Task: estimate the r²SCAN+U result for Rb2PuHCl6 (P-1).
Answer: magnetic moment 0.50 μB per atom